Calculated properties

La8Sn5Te (space group I-4, No. 82) by r2SCAN meta-GGA (remark: the magnetic order is undecided) -> largest atomic moment 0.11 μB, magnetisation 0.05 T, size of the spin polarisation at Fermi level 47 %, lead of parallel spins over the best other order 2 meV per magnetic atom
Zn2Sn3O8 (space group C2/m, No. 12), temperature: 300 by HSE06 hybrid DFT -> lattice thermal conductivity along c at 300 K by the Boltzmann equation in HSE06 24.34 W/(m K)
Ca3SbN (space group Pm-3m, No. 221), temperature: 600, bands: hse06, carriers: holes, doping: 19 by strained cells' levels (r2SCAN, without spin-orbit coupling) -> holes' deformation potential 2.3 eV
MgHg2Se3 (space group Imm2, No. 44) by r2SCAN+rVV10 -> density 6.56 g/cm³, energy above competing phases 36 meV/atom, cohesive energy 2.52 eV/atom
Sr2AgCoN2 (space group Pmmm) by HSE06 hybrid DFT -> calculated band gap 1.2 eV
Y3SbO7 (space group Cmcm), temperature: 300 by Boltzmann equation in the hybrid HSE06 -> mean width of the phonons, as a share of their frequency, at 300 K by the Boltzmann equation in HSE06 11.16 %
La2NiTiO6 (space group P2_1/c, No. 14) by r2SCAN+U (remark: without scattering by spins) -> lattice thermal conductivity along a at 300 K by the Boltzmann equation in r2SCAN+U 4.50 W/(m K), lattice thermal conductivity along b at 300 K by the Boltzmann equation in r2SCAN+U 3.75 W/(m K), lattice thermal conductivity along c at 300 K by the Boltzmann equation in r2SCAN+U 4.43 W/(m K), lattice thermal conductivity in its best direction at 300 K by the Boltzmann equation in r2SCAN+U 4.50 W/(m K), mean lattice thermal conductivity with one isotope of each element at 300 K by the Boltzmann equation in r2SCAN+U 4.22 W/(m K)
Y8C3N (space group R-3m, No. 166) by r2SCAN+rVV10 -> bulk modulus 70 GPa
BiIn2Te3 (space group Immm, No. 71) by r2SCAN+rVV10 -> volume 32 Å³ per atom
(110)-oriented PdIn surface (space group Pm-3m, No. 221) by r2SCAN meta-GGA -> surface energy 0.9 J/m²
ordered Mg0.5Cd0.5O (space group Pmc2_1, No. 26) by G0W0@r2SCAN (with r2SCAN's spin-orbit coupling added) -> calculated least direct gap by G0W0 with spin-orbit coupling 3.24 eV, calculated excess of the least direct gap over the band gap by G0W0 with spin-orbit coupling 0.00 eV
Ca2MgIr2 (space group Immm, No. 71) by r2SCAN meta-GGA -> volume 21 Å³ per atom
Li5Au6Ge (space group Immm, No. 71) by r2SCAN meta-GGA -> formation energy -0.4 eV per atom
ordered Sr0.5Ca0.5PbO3 (space group Pmc2_1, No. 26) by r2SCAN meta-GGA -> volume 14 Å³ per atom
Cd2GeO4 (space group R-3) by r2SCAN meta-GGA -> shear modulus 15 GPa, Young's modulus 40 GPa
LiNbO2 (space group P6_3/mmc, No. 194) by DD-RSH-CAM with spin-orbit coupling -> calculated band gap 2.5 eV
BiAs (space group R3m, No. 160) by r2SCAN+rVV10 -> volume 28 Å³ per atom
Pb2Sb2Te4S (space group P-3m1), temperature: 600, bands: hse06, doping: 19 by Boltzmann transport with scattering in proportion to the density of states (r2SCAN's bands fitted to HSE06's, without spin-orbit coupling) -> Seebeck coefficient with 10¹⁹ electrons per cm³ at 600 K, with scattering in proportion to the density of states -177 μV/K, Seebeck coefficient with 10¹⁹ holes per cm³ at 600 K, with scattering in proportion to the density of states 73 μV/K
ordered HgTe0.2Se0.8 (space group I-4, No. 82) by r2SCAN+rVV10 -> density 7.99 g/cm³, energy above competing phases 23 meV/atom, cohesive energy 1.91 eV/atom, states at Fermi level 0.01 per eV per atom
Cu2CdSiTe4 (space group I-42m, No. 121) by B3LYP -> calculated least direct gap 1.36 eV, calculated band gap with spin-orbit coupling 1.14 eV, density 5.41 g/cm³, energy above competing phases -10 meV/atom [experiment: density 5.8811 g/cm³ (tetragonal, calculated from X-ray cell)]
Rb3Mo2Br9 (space group P63/mmc) by r2SCAN+U+rVV10 -> shear modulus 5 GPa, Young's modulus 12 GPa
(001)-oriented V5SiB2 T2 phase surface by r2SCAN meta-GGA -> surface energy 3.0 J/m²
NbVW2 (space group Immm, No. 71) by r2SCAN, from the optical spectrum -> plasma energy of the free electrons 7.14 eV
ordered Ta0.5Nb0.5O2 (space group P2_1, No. 4) by G0W0@r2SCAN (with r2SCAN's spin-orbit coupling added) -> calculated least direct gap by G0W0 with spin-orbit coupling 1.26 eV, calculated excess of the least direct gap over the band gap by G0W0 with spin-orbit coupling 0.34 eV